{"formula": "complex formation equilibrium NH2OH + [Mg(H2O)6]²⁺ ⇌ [Mg(NH2OH)(H2O)5]²⁺ + H2O in aqueous medium", "case": "ligand, in any protonation state: hydroxylamine", "xc": "PBE0-D3(BJ)/SMD//B3LYP-D4 with no outer waters", "remark": "the same calculation in ωB97M-V/SMD missed its lab check; the method's mean absolute error on like measurements is 8.8 log units", "common logarithm of the equilibrium binding constant at 25 °C": -0.5}
{"formula": "inner-sphere complexation of [ScF(H2O)5]²⁺ with F⁻ in water to give [ScF2(H2O)4]⁺ and H2O", "xc": "ωB97M-V/C-PCM//B3LYP-D4 with no outer waters", "remark": "the same calculation in ωB97M-V/SMD missed its lab check", "common logarithm of the equilibrium binding constant at 25 °C": 25.0}
{"formula": "the aqueous equilibrium [In(H2O)6]³⁺ + C3H2O4²⁻ ⇌ [In(C3H2O4)(H2O)4]⁺ + 2 H2O", "case": "ligand, in any protonation state: malonate", "xc": "ωB97M-V/SMD//B3LYP-D4 with 12 explicit outer waters plus a DLPNO-CCSD(T) correction found without them", "remark": "the same calculation in ωB97M-V/SMD missed its lab check; the method's mean absolute error on like measurements is 2.3 log units", "common logarithm of the equilibrium binding constant at 25 °C": 11.3}
{"formula": "complex formation equilibrium C2H3N3 + [Co(C2H3N3)(H2O)5]²⁺ ⇌ [Co(C2H3N3)2(H2O)4]²⁺ + H2O in aqueous medium", "case": "ligand, in any protonation state: 1,2,4-triazole", "xc": "ωB97M-V/SMD//B3LYP-D4 with 12 explicit outer waters", "remark": "this method missed its lab check; the method's mean absolute error on like measurements is 1.8 log units", "common logarithm of the equilibrium binding constant at 25 °C": 3.3, "standard-state reaction Gibbs free energy (25 °C) [kJ/mol]": -18.8}
{"formula": "aqueous equilibrium [Ca(H2O)8]²⁺ + C2H4O7P2⁴⁻ ⇌ [Ca(C2H4O7P2)(H2O)4]²⁻ + 4 H2O", "case": "ligand, in any protonation state: 1-hydroxyethane-1,1-diphosphonate", "xc": "PBE0-D3(BJ)/SMD//B3LYP-D4 with 12 explicit outer waters", "remark": "the same calculation in ωB97M-V/SMD missed its lab check; the method's mean absolute error on like measurements is 2.2 log units", "common logarithm of the equilibrium binding constant at 25 °C": 13.5}
{"formula": "reaction [Al(H2O)6]³⁺ + C2H4NO2⁻ ⇌ [Al(C2H4NO2)(H2O)4]²⁺ + 2 H2O in aqueous solution", "case": "ligand, in any protonation state: acetohydroxamate", "xc": "r2SCAN-D4/SMD//B3LYP-D4 with 12 explicit outer waters", "remark": "the same calculation in ωB97M-V/SMD missed its lab check; the method's mean absolute error on like measurements is 1.9 log units", "common logarithm of the equilibrium binding constant at 25 °C": 8.8}
{"formula": "reaction [Bi(H2O)8]³⁺ + C3H3N2⁻ ⇌ [Bi(C3H4N2)(OH)(H2O)5]²⁺ + 2 H2O in aqueous solution", "case": "ligand, in any protonation state: imidazole", "xc": "PBE0-D3(BJ)/SMD//B3LYP-D4 with no outer waters", "remark": "the same calculation in ωB97M-V/SMD missed its lab check; the method's mean absolute error on like measurements is 8.8 log units", "common logarithm of the equilibrium binding constant at 25 °C": 23.0}
{"formula": "formation of [Ga(C7H5O2)(H2O)5]²⁺ from [Ga(H2O)6]³⁺ and C7H5O2⁻ in aqueous solution with release of H2O", "case": "ligand, in any protonation state: benzoate", "xc": "ωB97M-V/SMD//B3LYP-D4 with 12 explicit outer waters", "remark": "this method missed its lab check; the method's mean absolute error on like measurements is 1.8 log units", "common logarithm of the equilibrium binding constant at 25 °C": 7.4, "standard-state reaction Gibbs free energy (25 °C) [kJ/mol]": -42.3}
{"formula": "the aqueous equilibrium [Ru(H2O)6]³⁺ + C6H12NO4⁻ ⇌ [Ru(C6H12NO4)(H2O)2]²⁺ + 4 H2O", "case": "ligand, in any protonation state: bicinate", "xc": "ωB97M-V/C-PCM//B3LYP-D4 with no outer waters", "remark": "the same calculation in ωB97M-V/SMD missed its lab check", "common logarithm of the equilibrium binding constant at 25 °C": 39.5}
{"formula": "complex formation equilibrium [Sc(H2O)7]³⁺ + C2O4²⁻ ⇄ [Sc(C2O4)(H2O)5]⁺ + 2 H2O in aqueous medium", "case": "ligand, in any protonation state: oxalate", "xc": "ωB97M-V/C-PCM//B3LYP-D4 with no outer waters", "remark": "the same calculation in ωB97M-V/SMD missed its lab check", "common logarithm of the equilibrium binding constant at 25 °C": 34.6}
{"formula": "the aqueous equilibrium [YCl(H2O)7]²⁺ + Cl⁻ ⇌ [YCl2(H2O)6]⁺ + H2O", "xc": "LC-ωPBE-D3(BJ)/SMD//B3LYP-D4 with no outer waters", "remark": "the same calculation in ωB97M-V/SMD missed its lab check; the method's mean absolute error on like measurements is 8.8 log units", "common logarithm of the equilibrium binding constant at 25 °C": 5.5}
{"formula": "complex formation equilibrium [In(H2O)6]³⁺ + C5H7NO4²⁻ ⇄ [In(C5H7NO4)(H2O)3]⁺ + 3 H2O in aqueous medium", "case": "ligand, in any protonation state: L-glutamate", "xc": "PBE0-D3(BJ)/SMD//B3LYP-D4 with 12 explicit outer waters", "remark": "the same calculation in ωB97M-V/SMD missed its lab check; the method's mean absolute error on like measurements is 2.2 log units", "common logarithm of the equilibrium binding constant at 25 °C": 15.4}
{"formula": "binding of the C2H2N3⁻ anion to [Pd(H2O)4]²⁺ yielding [Pd(C2H3N3)(OH)(H2O)2]⁺ + H2O in water", "case": "ligand, in any protonation state: 1,2,4-triazole", "xc": "ωB97M-V/SMD//B3LYP-D4 with no outer waters", "remark": "this method missed its lab check; the method's mean absolute error on like measurements is 8.1 log units", "common logarithm of the equilibrium binding constant at 25 °C": 23.5, "standard-state reaction Gibbs free energy (25 °C) [kJ/mol]": -134.0}
{"formula": "complex formation equilibrium C2H6O2 + [Cu(H2O)6]²⁺ ⇌ [Cu(C2H6O2)(H2O)5]²⁺ + H2O in aqueous medium", "case": "ligand, in any protonation state: ethylene glycol", "xc": "ωB97M-V/SMD//B3LYP-D4 with no outer waters", "remark": "this method missed its lab check; the method's mean absolute error on like measurements is 8.1 log units", "common logarithm of the equilibrium binding constant at 25 °C": 0.2, "standard-state reaction Gibbs free energy (25 °C) [kJ/mol]": -0.9}
{"formula": "reaction [Cu(C3H4N2)(H2O)4]²⁺ + C3H4N2 ⇌ [Cu(C3H4N2)2(H2O)4]²⁺ in aqueous solution", "case": "ligand, in any protonation state: imidazole", "xc": "LC-ωPBE-D3(BJ)/SMD//B3LYP-D4 with no outer waters", "remark": "the same calculation in ωB97M-V/SMD missed its lab check; the method's mean absolute error on like measurements is 8.8 log units", "common logarithm of the equilibrium binding constant at 25 °C": 6.2}
{"formula": "aqueous binding of C2O4²⁻ to [Fe(H2O)6]²⁺ yielding [Fe(C2O4)(H2O)4] + 2 H2O", "case": "ligand, in any protonation state: oxalate", "xc": "LC-ωPBE-D3(BJ)/SMD//B3LYP-D4 with no outer waters", "remark": "the same calculation in ωB97M-V/SMD missed its lab check; the method's mean absolute error on like measurements is 8.8 log units", "common logarithm of the equilibrium binding constant at 25 °C": 14.0}
{"formula": "[FeF(H2O)5]⁺(aq) + F⁻(aq) ⇌ [FeF2(H2O)4](aq) + H2O", "xc": "ωB97M-V/C-PCM//B3LYP-D4 with no outer waters", "remark": "the same calculation in ωB97M-V/SMD missed its lab check", "common logarithm of the equilibrium binding constant at 25 °C": 14.4}
{"formula": "displacement of H2O from [Co(H2O)6]³⁺ by C6H5N3 to form [Co(C6H5N3)(H2O)5]³⁺ in aqueous solution", "case": "ligand, in any protonation state: benzotriazole", "xc": "r2SCAN-D4/SMD//B3LYP-D4 with no outer waters", "remark": "the same calculation in ωB97M-V/SMD missed its lab check; the method's mean absolute error on like measurements is 8.8 log units", "common logarithm of the equilibrium binding constant at 25 °C": 6.3}
{"formula": "reaction [Cu(H2O)4]⁺ + C4H5NO4²⁻ ⇌ [Cu(C4H5NO4)(H2O)]⁻ + 3 H2O in aqueous solution", "case": "ligand, in any protonation state: L-aspartate", "xc": "ωB97M-V/C-PCM//B3LYP-D4 with no outer waters", "remark": "the same calculation in ωB97M-V/SMD missed its lab check", "common logarithm of the equilibrium binding constant at 25 °C": 14.5}
{"formula": "the aqueous equilibrium [Fe(NO3)2(H2O)4]⁺ + NO3⁻ ⇌ [Fe(NO3)3(H2O)2] + 2 H2O", "case": "ligand, in any protonation state: nitrate", "xc": "r2SCAN-D4/SMD//B3LYP-D4 with 12 explicit outer waters", "remark": "the same calculation in ωB97M-V/SMD missed its lab check; the method's mean absolute error on like measurements is 1.9 log units", "common logarithm of the equilibrium binding constant at 25 °C": 4.2}
{"formula": "the aqueous equilibrium [Ru(H2O)6]³⁺ + C3H3N2⁻ ⇌ [Ru(C3H4N2)(OH)(H2O)4]²⁺ + H2O", "case": "ligand, in any protonation state: pyrazole", "xc": "r2SCAN-D4/SMD//B3LYP-D4 with no outer waters", "remark": "the same calculation in ωB97M-V/SMD missed its lab check; the method's mean absolute error on like measurements is 8.8 log units", "common logarithm of the equilibrium binding constant at 25 °C": 37.0}
{"formula": "complex formation equilibrium C5H5N + [Zn(H2O)6]²⁺ ⇌ [Zn(C5H5N)(H2O)5]²⁺ + H2O in aqueous medium", "case": "ligand, in any protonation state: pyridine", "xc": "r2SCAN-D4/SMD//B3LYP-D4 with 12 explicit outer waters", "remark": "the same calculation in ωB97M-V/SMD missed its lab check; the method's mean absolute error on like measurements is 1.9 log units", "common logarithm of the equilibrium binding constant at 25 °C": 3.1}
{"formula": "displacement of H2O from [Ga(H2O)6]³⁺ by C3H4N2 to form [Ga(C3H4N2)(H2O)5]³⁺ in aqueous solution", "case": "ligand, in any protonation state: pyrazole", "xc": "ωB97M-V/C-PCM//B3LYP-D4 with no outer waters", "remark": "the same calculation in ωB97M-V/SMD missed its lab check", "common logarithm of the equilibrium binding constant at 25 °C": 6.3}
{"formula": "the aqueous equilibrium [Ce(H2O)9]⁴⁺ + NH3 ⇌ [Ce(NH3)(H2O)8]⁴⁺ + H2O", "xc": "r2SCAN-D4/SMD//B3LYP-D4 with 12 explicit outer waters", "remark": "the same calculation in ωB97M-V/SMD missed its lab check; the method's mean absolute error on like measurements is 1.9 log units", "common logarithm of the equilibrium binding constant at 25 °C": 1.0}
{"formula": "the aqueous equilibrium [MnF2(H2O)4] + F⁻ ⇌ [MnF3(H2O)3]⁻ + H2O", "xc": "r2SCAN-D4/SMD//B3LYP-D4 with 12 explicit outer waters", "remark": "the same calculation in ωB97M-V/SMD missed its lab check; the method's mean absolute error on like measurements is 1.9 log units", "common logarithm of the equilibrium binding constant at 25 °C": -3.4}
{"formula": "aqueous ligand substitution [In(H2O)6]³⁺ + C10H8N2 → [In(C10H8N2)(H2O)4]³⁺ + 2 H2O", "case": "ligand, in any protonation state: 2,2′-bipyridine", "xc": "LC-ωPBE-D3(BJ)/SMD//B3LYP-D4 with no outer waters", "remark": "the same calculation in ωB97M-V/SMD missed its lab check; the method's mean absolute error on like measurements is 8.8 log units", "common logarithm of the equilibrium binding constant at 25 °C": 14.4}
{"formula": "displacement of H2O from [Fe(H2O)6]³⁺ by C6H5N3 to form [Fe(C6H5N3)(H2O)5]³⁺ in aqueous solution", "case": "ligand, in any protonation state: benzotriazole", "xc": "r2SCAN-D4/SMD//B3LYP-D4 with no outer waters", "remark": "the same calculation in ωB97M-V/SMD missed its lab check; the method's mean absolute error on like measurements is 8.8 log units", "common logarithm of the equilibrium binding constant at 25 °C": 1.4}
{"formula": "complex formation equilibrium [Al(H2O)6]³⁺ + C7H4O3²⁻ ⇄ [Al(C7H4O3)(H2O)4]⁺ + 2 H2O in aqueous medium", "case": "ligand, in any protonation state: salicylate", "xc": "r2SCAN-D4/SMD//B3LYP-D4 with no outer waters", "remark": "the same calculation in ωB97M-V/SMD missed its lab check; the method's mean absolute error on like measurements is 8.8 log units", "common logarithm of the equilibrium binding constant at 25 °C": 34.1}
{"formula": "complex formation equilibrium C6H5N3 + [Co(H2O)6]²⁺ ⇌ [Co(C6H5N3)(H2O)5]²⁺ + H2O in aqueous medium", "case": "ligand, in any protonation state: benzotriazole", "xc": "PBE0-D3(BJ)/SMD//B3LYP-D4 with no outer waters", "remark": "the same calculation in ωB97M-V/SMD missed its lab check; the method's mean absolute error on like measurements is 8.8 log units", "common logarithm of the equilibrium binding constant at 25 °C": 1.1}
{"formula": "formation of [Al(NCS)(H2O)5]²⁺ from [Al(H2O)6]³⁺ and NCS⁻ in aqueous solution with release of H2O", "case": "ligand, in any protonation state: thiocyanate", "xc": "ωB97M-V/C-PCM//B3LYP-D4 with no outer waters", "remark": "the same calculation in ωB97M-V/SMD missed its lab check", "common logarithm of the equilibrium binding constant at 25 °C": 9.8}
{"formula": "binding of the C2H3N4⁻ anion to [Zn(H2O)6]²⁺ yielding [Zn(C2H3N4)(H2O)5]⁺ + H2O in water", "case": "ligand, in any protonation state: 3-amino-1,2,4-triazole", "xc": "ωB97M-V/C-PCM//B3LYP-D4 with no outer waters", "remark": "the same calculation in ωB97M-V/SMD missed its lab check", "common logarithm of the equilibrium binding constant at 25 °C": 12.0}
{"formula": "complex formation equilibrium [Ga(H2O)6]³⁺ + C2O4²⁻ ⇄ [Ga(C2O4)(H2O)4]⁺ + 2 H2O in aqueous medium", "case": "ligand, in any protonation state: oxalate", "xc": "r2SCAN-D4/SMD//B3LYP-D4 with no outer waters", "remark": "the same calculation in ωB97M-V/SMD missed its lab check; the method's mean absolute error on like measurements is 8.8 log units", "common logarithm of the equilibrium binding constant at 25 °C": 24.3}